{"formula": "clean (11-20) face of GaN", "case": "reaction NH3(g) → NH2* + H* (dissociative adsorption; NH2 goes to the Ga atom and H to the N atom) at two bonded surface atoms (bare Ga and bare N), surface supercell of 1.14 nm²", "xc": "r2SCAN+rVV10", "N-Ga internuclear distance across the new bond in the optimized product structure [Å]": 1.85, "H-N internuclear distance across the new bond in the optimized product structure [Å]": 1.02}
{"formula": "α-cristobalite SiO2(101) with 4.9 Q³ silanols/nm²", "case": "Hf atom (in C13H17HfO4; bonded to O and 6 C, and to 2 O of the surface) of the adsorbed product of the step O-Hf(MeCp)2(OMe)* + O3 → O-Hf(MeCp)(OMe)(MeCpO3)* (earlier: Hf(MeCp)2Me(OMe) binds at O-H and loses Me as CH4), adsorbate coverage of 0.61 per nm²", "xc": "r2SCAN ΔSCF on r2SCAN+rVV10 geometries", "remark": "its lab check passed, but had no case like this; its calibration, in a metal, may not carry over; the product may have lower forms; less sure for a transition metal in a compound", "Hf 4f7/2 core ionization energy (relative to the vacuum level of the surface with no adsorbate, calibrated using one experimental peak) [eV]": 21.92}
{"formula": "the gas-phase reaction Ti(iPr)(NMe2)3 → TiH(NMe2)3 + propene", "xc": "PBE0-D3(BJ)", "magnitude of the imaginary vibrational frequency at the first-order saddle point [cm⁻¹]": 167, "dTS(C-H), breaking bond [Å]": 1.907, "dTS(Ti-C), breaking bond [Å]": 2.525, "Ti···H separation in the TS structure for the nascent bond [Å]": 1.731}
{"formula": "WSi2", "sg": "I4/mmm", "case": "Au migration by the vacancy mechanism, on W's site, paired with a vacancy of W", "xc": "PBEsol on r2SCAN geometries", "remark": "not checked against measurements; an upper bound; activation energies built on it missed their lab check", "in-plane migration barrier, (001) plane [eV]": 6.79, "upper bound on the migration barrier for three-dimensional diffusion [eV]": 7.86, "maximum saddle-point energy of the dopant-moving jumps, with the lowest dopant–vacancy pair as zero [eV]": 2.23}
{"formula": "amorphous InGaZnO4 (cooled at 270 K/ps)", "case": "O atom (bonded to 1 In, 2 Ga and 1 Zn; 3.92 Å from the defect) at interstitial H (charge -1; as a hydroxyl; nearest metals Ga at 2.4 Å, In at 2.6 Å, In at 2.6 Å, Zn at 3.0 Å and Ga at 3.2 Å)", "xc": "r2SCAN meta-GGA", "remark": "such values missed their lab check; a learned potential made the glass; it may ionize in a larger cell; metals trap two of the electrons, and in HSE06 such forms are almost never as stable as charge +1; includes a lasting rearrangement of the glass", "¹⁷O quadrupole coupling C_Q (eQV_zz/h) [MHz]": -2.60, "η (EFG)": 0.60}
{"formula": "CH2OH* → CHOH* + H* on Ru(0001) precovered with 3.9 O/nm²", "case": "A = 1.02 nm²", "xc": "r2SCAN+rVV10//rev-vdW-DF2", "remark": "the same calculation in rev-vdW-DF2 missed its lab check on clean surfaces' barriers", "activation energy from the adsorbed reactant [eV]": 0.51, "activation energy of the reverse reaction from the separately adsorbed products [eV]": 0.70, "difference in gas-referenced transition-state energy between the covered and clean surfaces (covered − clean) [eV]": 0.42}
{"formula": "clean (100) surface of TiN", "case": "reaction [C2H6N]* + Mo(PhEt)2 → [C2H6N]Mo(PhEt)* + PhEt (Mo(PhEt)2 = bis(ethylbenzene)molybdenum) at a full inhibitor layer of bis(dimethylamino)dimethylsilane (bound by SiMe2(NMe2)2 → SiC4H12N* + C2H6N*; 1.1 per nm²), less one molecule per cell,, at a gas pressure of 10 Pa, in a 1.78 nm² simulation cell", "xc": "transition-state theory on rev-vdW-DF2//r2SCAN+rVV10", "remark": "not checked against measurements; from a constrained structure, not a true saddle; its electronic state is in doubt; the true top may be higher; with estimated vibrations", "log10 of the forward rate constant from the adsorbed state (s⁻¹) at 250 °C": -7.8}
{"formula": "beta-Si3N4", "sg": "P63/m", "case": "C on Si's site next to interstitial H, net spin 1 μB at charge -2 and 0 μB at charge -3, in a metastable form at charge -3", "xc": "HISS + one-dimensional multiphonon theory with HSE06 coupling", "remark": "it has rearranged away from the named sites; one charge is never the lowest (negative U); the repulsion is overstated; such values missed their lab check badly, and real capture can be far faster", "electron trapping cross-section at 300 K, direct multiphonon mechanism, trap charge -2 before capture [cm²]": 1.1e-19}
{"formula": "SiO2/relaxed Si0.25Ge0.75(001)", "case": "Si atom (bonded to 4 O at 1.59 to 1.61 Å; 5.8 Å into the amorphous SiO2 from the interface) in a stack", "xc": "PBEsol ΔSCF on HSE06 geometries", "remark": "atoms' shifts narrowly missed their lab check; one small model of the interface; the alloy is an ordered stand-in; the frozen core made Si's shifts 12% too large in test molecules; includes this model's interface dipole", "EB − ⟨EB⟩ for Si 2p (average taken inside the Si0.25Ge0.75) [eV]": 3.71, "initial-state (IS) term of the Si 2p core-level shift (CLS) with the mean line inside the Si0.25Ge0.75 set to zero [eV]": 1.17, "Si 2p final-state shift vs. the mean BE inside the Si0.25Ge0.75 layer [eV]": 2.54}
{"formula": "Cl atom elimination from HfCl4(C2H4) upon gas-phase electron capture to leave the HfCl3(C2H4)⁻ anion", "xc": "ωB97M-V//ωB97X-D3(BJ)", "remark": "not checked against measurements", "thermochemical reaction threshold ΔE(0 K) [eV]": 1.71}
{"formula": "loss of one H atom from adsorbed CCCHCCHO to the Cu(111) surface, leaving CCCHCCO* and H*", "xc": "harmonic transition-state theory on r2SCAN+rVV10//rev-vdW-DF2", "remark": "the same calculation in rev-vdW-DF2 missed its lab check on barriers", "log10 of the forward rate coefficient in s⁻¹ at 200 °C": 5.6, "log10 of the forward rate coefficient in s⁻¹ at 300 °C": 7.1, "log10 of the forward rate coefficient in s⁻¹ at 400 °C": 8.1, "log10 of the reverse rate coefficient in s⁻¹ per surface site at 300 °C, for unit coverages of the reacting species": 10.0}
{"formula": "perovskite (SrTiO3)_8 cell with La occupying 1 and Li occupying 1 of the Sr positions", "case": "lowest arrangement found, stress-free, space group Amm2, pseudocubic axes a ≤ b ≤ c", "xc": "PBEsol on r2SCAN+rVV10 geometries", "remark": "this method missed its lab check", "electronic dielectric constant along a": 6.09, "optical dielectric constant along the b axis": 5.93, "high-frequency dielectric constant along c": 5.93}
{"formula": "a free film of α-PbO2-type (Pbcn) TiO2", "case": "bare, from bulk and surface energies alone", "xc": "PBEsol on r2SCAN+rVV10 geometries", "remark": "the same calculation in r2SCAN+rVV10 missed its lab check; probably wrong, as the bulk phases come out in the wrong order", "thickness above which it is more stable than the rutile (P42/mnm) phase (at that phase's density) [nm]": 8.0}
{"formula": "cyclo[CH2CH2CH2CH2CH2CH2CH2CH2]* → cyclo[CH2CH2CH2CH2CH2CH2CH2CH]* + H* on Rh(111)", "xc": "optB88-vdW//rev-vdW-DF2", "remark": "the same calculation in rev-vdW-DF2 missed its lab check", "activation energy from the adsorbed reactant [eV]": 0.79, "apparent activation barrier, referenced to the gas-phase reactant [eV]": -0.20}
{"formula": "AlMe2F adsorbed on hydroxylated α-Al2O3(0001), with 15.3 bridging OH per nm²", "case": "intact molecule, surface coverage 0.73 nm^-2", "xc": "rev-vdW-DF2//r2SCAN+rVV10", "remark": "not checked against measurements; counts from the monomer, though the vapour can be largely dimers", "energy of adsorption, negative when adsorption is favorable [eV]": -1.80}
{"formula": "clean p(2×2)-reconstructed Si(100) surface with asymmetric dimers", "case": "band of the skeletal bend at N bonded to two C, Hf and Si (mixed with the skeletal bend at Si bonded to N and three Si; Hf-N stretch of N bonded to two C, Hf and Si; one mode per cell) at the reacting site after the step Hf(NEtMe)4 → Hf(NEtMe)3* + NEtMe*, simulation cell of 1.2 nm²", "xc": "rev-vdW-DF2", "remark": "the product may have lower forms", "wave number (harmonic) [cm⁻¹]": 484}